Calculated properties

Q: What does DFT-HSE06 give for RaB2H6 [R3m]?
A: The CBM effective mass is 0.89 m_0.